Calculated properties

Task: estimate the r2SCAN+D3(BJ) result for Al₃GaSe₂S₂ (Cm).
Answer: density ρ 3.207 g/cc, average nearest-neighbor distance 2.347 Å, a-axis length 10.01 Å, b-axis length 3.678 Å, c-axis length 10.92 Å and lattice angle β of the conventional cell 106.3 deg

Task: estimate the r²SCAN result for Hf₃Co (Cmcm).
Answer: density ρ 12.91 g/cc, average nearest-neighbor distance 2.557 Å, a-axis length 3.221 Å, b-axis length 10.81 Å, c-axis length 8.779 Å and average distance d_avg from Hf to the 2 nearest atoms 2.566 Å

Q: What does r2SCAN+D3(BJ) give for Hg₂MnTcF₁₂ (C2/m)?
A: The density ρ is 6.191 g/cc, the average nearest-neighbor distance is 1.921 Å, the a-axis length is 10.44 Å, the b-axis length is 7.786 Å, the c-axis length is 5.509 Å and the lattice angle β of the conventional cell is 110.5 deg.

Task: estimate the PBEsol result for Zr₄Ti₃Mn₅V₄ (I4mm).
Answer: density ρ 6.997 g/cc, average nearest-neighbor distance 2.552 Å, a-axis length 6.114 Å, c-axis length 12.53 Å, average distance d_avg from Ti to the 13 nearest atoms 2.819 Å and average distance d_avg from Mn to the 13 nearest atoms 2.786 Å

Task: estimate the r²SCAN result for Al₄Ga₂PN₅ (C2).
Answer: density ρ 4.810 g/cc, average nearest-neighbor distance 2.014 Å, a-axis length 5.270 Å, b-axis length 9.247 Å, c-axis length 5.249 Å and lattice angle β of the conventional cell 109.9 deg

Q: What does r²SCAN give for Si₇Ge (Cm)?
A: The density ρ is 2.740 g/cc, the average nearest-neighbor distance is 2.355 Å, the a-axis length is 14.37 Å, the b-axis length is 3.847 Å, the c-axis length is 6.662 Å and the lattice angle β of the conventional cell is 117.6 deg.

Task: estimate the r²SCAN result for Sr3Mg3CdLa (I4mm).
Answer: density ρ 3.534 g/cc, average nearest-neighbor distance 3.508 Å, a-axis length 5.796 Å, c-axis length 32.84 Å, average distance d_avg from Mg to the 8 nearest atoms 3.562 Å and average distance d_avg from Cd to the 8 nearest atoms 3.528 Å

Task: estimate the r2SCAN+D3(BJ) result for HfZrTi2Te8 (C2/m).
Answer: density ρ 6.648 g/cc, average nearest-neighbor distance 2.804 Å, a-axis length 13.27 Å, b-axis length 7.760 Å, c-axis length 9.445 Å and lattice angle β of the conventional cell 134.6 deg